Task: estimate the DFT (r2SCAN) result for an O atom (bonded to 2 Ga and 1 Zn; 3.11 Å from the defect) at an O vacancy holding one H (charge +1; as H on metal; the missing O was bonded to 1 Ga and 2 Zn; nearest metals Ga at 1.6 Å, Zn at 2.0 Å, Zn at 2.1 Å, Zn at 3.4 Å and Ga at 3.6 Å) in low-density a-InGaZnO4 (ρ = 5.24 g/cm³) (remark: not checked against measurements; a learned potential made the glass; without the cell's charged background, about 0.2 eV higher per unit of positive charge; with the core hole its sign may differ).
Answer: initial-state O 1s binding-energy shift (relative to its element's mean in the defect-free film) -0.20 eV and initial-state O 1s binding-energy shift (relative to the same atom without the defect) 0.02 eV